DFT results

At the RPBE on r2SCAN geometries level, tantalum-site silicon in tetragonal Ta4N5 (I4/m) (remark: not checked against measurements) shows a solution energy of Si relative to bulk Si and bulk Ta of 2.63 eV.
According to PBEsol on r2SCAN geometries, scandium-site manganese in cubic Al3Sc (scandium trialuminide) (Pm-3m) (remark: not checked against measurements) has a solution energy of Mn relative to bulk Mn and bulk Sc of 2.16 eV.
At the r2SCAN level, Li interstitial in a-Ta36Si14N50 (optimized from starting points in the largest free-volume pockets, avg. over sites) (remark: not checked against measurements; a learned potential made the glass; the glass settled further at some sites) shows a solution energy with bulk lithium as the reference state of -1.14 eV.
At the RPBE on rescaled r2SCAN geometries level, O trapped at a vacancy of N in hexagonal TaN (tantalum nitride) (P-62m) (O coordinated by 5 Ta, vacancy formation energy included, O from H2O releasing H2, removed N referenced to elemental N) (remark: not checked against measurements) shows a solution energy E_sol excluding zero-point energy of 1.81 eV and an energy of solution corrected for zero-point vibrations using r2SCAN frequencies of 1.61 eV.
According to r2SCAN, F trapped at a vacancy of Ti in TiAlN2 (I41/amd) (F next to 2 Ti and 5 N and 1 Al, one Al atom moved from its own site to a site of Ti, including the vacancy's formation, F taken from HF with release of H2, removed Ti referred to the pure element) (remark: not checked against measurements) has a solution energy E_sol excluding zero-point energy of 5.41 eV and a dissolution energy including zero-point vibrational energy of 5.37 eV.
At the PBEsol on rescaled r2SCAN geometries level, N trapped at a vacancy in cubic Ir (iridium) (Fm-3m) (N neighboring 3 Ir, incl. vacancy formation, μ_N from N2(g)) (remark: not checked against measurements) shows a solution energy E_sol excluding zero-point energy of 3.68 eV and an energy of solution corrected for zero-point vibrations using r2SCAN frequencies of 3.70 eV.
According to rev-vdW-DF2 on r2SCAN+rVV10 geometries, one CH4 molecule in Si42C10O64 model of amorphous silicon oxycarbide containing 9 at.% carbon and no hydrogen (min.-energy site, 1 cell, d(center–nearest atom) = 3.34 Å in pristine glass, min. contact d(H···O) = 2.77 Å) (remark: not checked against measurements; the glass is a bond-switching model) has an energy of solution from the gas phase (negative if energetically favourable) of -0.35 eV.
According to PBEsol on rescaled r2SCAN geometries, B trapped at a vacancy of Rh in cubic RhAl (rhodium aluminide) (Pm-3m) (B coordinated by 8 Al and 6 Rh, vacancy formation energy included, B from B2H6 releasing H2, removed Rh referenced to elemental Rh) (remark: not checked against measurements) has a solution energy E_sol excluding zero-point energy of 4.35 eV and an energy of solution corrected for zero-point vibrations using r2SCAN frequencies of 3.95 eV.
At the HSE06 on r2SCAN geometries level, interstitial Mo in organosilicate glass (SiCOH) with a CH3/Si ratio of 2/3 (charge 0 e, most stable site in each amorphous cell, cell-averaged) (remark: not checked against measurements; the glass is a bond-switching model) shows a solution energy relative to a free Mo atom of -0.57 eV.
According to RPBE on r2SCAN geometries, titanium-site aluminum in hexagonal Ti5Si3 (pentatitanium trisilicide) (P63/mcm) (most stable of the symmetry-inequivalent sites) (remark: not checked against measurements) has a solution energy of Al relative to bulk Al and bulk Ti of 1.16 eV.
According to r2SCAN+rVV10 on r2SCAN geometries, a single Sn interstitial in amorphous sp² BN (charge 0 e, most stable site in each amorphous cell, cell-averaged) (remark: not checked against measurements; the glass is a bond-switching model; the guest binds to a flaw of the glass in some cells; an electronic state is unsure; the glass settled further in some cells) has a solution energy with bulk tin as the reference state of 0.67 eV and a solution energy relative to a free Sn atom of -2.72 eV.
At the RPBE on r2SCAN geometries level, boron-site copper in hexagonal TiB2 (titanium diboride) (P6/mmm) (rich limits from the elemental reference phases or the onset of spontaneous vacancy formation, neglecting secondary compound phases) (remark: not checked against measurements; may not be converged with the cell's size) shows a heat of solution of bulk copper at the Ti-rich limit of 2.03 eV and a heat of solution of bulk copper at the B-rich limit of 3.59 eV.
At the optB86b-vdW on r2SCAN geometries level, interstitial Ru in TiC (Fm-3m) (remark: not checked against measurements) shows an impurity formation energy of Ru with μ_Ru = E_bulk(Ru) of 7.72 eV.
At the PBEsol on r2SCAN geometries level, tantalum-site tungsten in trigonal Ta2C (tantalum hemicarbide) (P-3m1) (rich limits from the elemental reference phases or the onset of spontaneous vacancy formation, neglecting secondary compound phases) (remark: not checked against measurements) shows a heat of solution of bulk tungsten at the Ta-rich limit of 0.74 eV and a heat of solution of bulk tungsten at the C-rich limit of -0.26 eV.
At the HSE06 on r2SCAN geometries level, Al interstitial in a-MgSiO3 (q = +3, midgap Fermi level, mean over the most stable site in each supercell) (remark: not checked against measurements; a learned potential made the glass) shows a solution energy relative to a free Al atom of -6.61 eV.
At the PBE0-D3(BJ) on r2SCAN+rVV10 geometries level, one Kr atom in OSG (SiCOH) with one methyl group per three Si atoms (modeled as Si30C10O55H30) (min.-energy site, 1 cell, d(center–nearest atom) = 2.74 Å in pristine glass, min. contact d(Kr···H) = 3.02 Å) (remark: not checked against measurements; the glass is a bond-switching model) shows an energy of solution from the gas phase (negative if energetically favourable) of -0.25 eV.